Simulation summary

Crystal & Symmetry & Theory & Result \\
\hline
Ca2RhPt3Ga4 & P-4m2 & r²SCAN & R at λ = 450 nm 56 %; R at λ = 550 nm 63 %; R at λ = 633 nm 65 %; R at λ = 650 nm 65 % \\
As$_{2}$LaSb & Cm, No. 8 & r2SCAN+rVV10 & volume-specific absorption cross-section σ$_{abs}$/V of a small sphere in H₂O (400–700 nm) 10 μm²/μm³; volume-specific absorption cross-section σ$_{abs}$/V of a small sphere in H₂O (700–1350 nm) 2.8 μm²/μm³ \\